Calculated properties

* Cr-doped m-Hf0.5Zr0.5O2 (P21/c), 12.5 cat% Cr, with 3.12% compensating O vacancies, stress-free, Hf14Zr14Cr4O62 SQS supercell, one configuration: r²SCAN+rVV10 effective number of nearest neighbors of O 3.4, mean bond distance of O to its bonded neighbours 2.109 Å
* m-phase ZrO2 (P21/c) containing calcium at 3.12% and niobium at 6.25% of all cations, stress-free, Zr29Nb2CaO64 SQS supercell, one configuration: r²SCAN+rVV10 effective number of nearest neighbors of O 3.4, mean bond distance of O to its bonded neighbours 2.136 Å
* m-phase ZrO2 (P21/c) containing gadolinium at 12.5% and niobium at 12.5% of all cations, stress-free, Zr24Gd4Nb4O64 SQS supercell, one configuration: r²SCAN+rVV10 effective number of nearest neighbors of O 3.3, mean bond distance of O to its bonded neighbours 2.139 Å
* HfO2 in the orthorhombic Pbcn structure with 12.5% Ga and 12.5% Nb substitution on the cation sublattice, stress-free, Hf24Ga4Nb4O64 SQS supercell, one configuration: r²SCAN+rVV10 effective number of nearest neighbors of O 2.8, mean bond distance of O to its bonded neighbours 2.050 Å
* P42/nmc-phase Hf0.5Zr0.5O2 whose cation sites are 6.25% Lu and whose O sites are 1.56% vacant, the vacancies compensating the dopant, in-plane lattice fixed to the polar phase's (111) plane at +2% biaxial strain, most stable orientation of this phase, one Hf15Zr15Lu2O63 special quasirandom structure: r²SCAN+rVV10 (remark: the tetragonal cell is distorted, and is tetragonal only on average) effective number of nearest neighbors of O 3.3, mean bond distance of O to its bonded neighbours 2.148 Å
* P42/nmc-phase Hf0.5Zr0.5O2 whose cation sites are 6.25% Er and whose O sites are 1.56% vacant, the vacancies compensating the dopant, in-plane lattice fixed to the polar phase's (111) plane at -2% biaxial strain, most stable orientation of this phase, one Hf15Zr15Er2O63 special quasirandom structure: r²SCAN+rVV10 (remark: the tetragonal cell is distorted, and is tetragonal only on average) effective number of nearest neighbors of O 3.4, mean bond distance of O to its bonded neighbours 2.147 Å
* Al/F co-substituted polar orthorhombic Hf0.5Zr0.5O2, Al at 3.12% of the cation sublattice and F at 1.56% of the anion sublattice, stress-free, Zr16Hf15AlO63F SQS supercell, one configuration: r²SCAN+rVV10 effective number of nearest neighbors of O 3.4, mean bond distance of O to its bonded neighbours 2.127 Å, effective number of nearest neighbors of F 1.8, mean bond distance of F to its bonded neighbours 2.068 Å
* monoclinic (P21/c) HfO2 with Y on 12.5% of the cation sites and Ta on 12.5% of the cation sites, stress-free, one quasi-random Hf24Y4Ta4O64 cell: r²SCAN+rVV10 effective number of nearest neighbors of O 3.4, mean bond distance of O to its bonded neighbours 2.125 Å
* polar Pca2₁ ZrO2 with cation-site fractions of 12.5% Lu and 12.5% Nb, stress-free, Zr24Lu4Nb4O64 SQS supercell, one configuration: r²SCAN+rVV10 effective number of nearest neighbors of O 3.3, mean bond distance of O to its bonded neighbours 2.133 Å
* 12.5 cat.% Gd + 6.25 cat.% Ti co-doped tetragonal ZrO2 (P42/nmc) with compensating O vacancies on 3.12% of O sites, stress-free, Zr26Gd4Ti2O62 SQS supercell, one configuration: r²SCAN+rVV10 effective number of nearest neighbors of O 3.4, mean bond distance of O to its bonded neighbours 2.153 Å
* polar Pca2₁ Hf0.5Zr0.5O2 containing Y on 6.25% of cation sites together with compensating O-site vacancies on 1.56% of O sites, in-plane lattice fixed to the polar phase's (001) plane at -2% biaxial strain, most stable orientation of this phase, one Hf15Zr15Y2O63 special quasirandom structure: r²SCAN+rVV10 effective number of nearest neighbors of O 3.4, mean bond distance of O to its bonded neighbours 2.137 Å
* monoclinic (P21/c) ZrO2 with Sc on 6.25% of the cation sites and Nb on 6.25% of the cation sites, stress-free, one quasi-random Zr28Sc2Nb2O64 cell: r²SCAN+rVV10 effective number of nearest neighbors of O 3.4, mean bond distance of O to its bonded neighbours 2.134 Å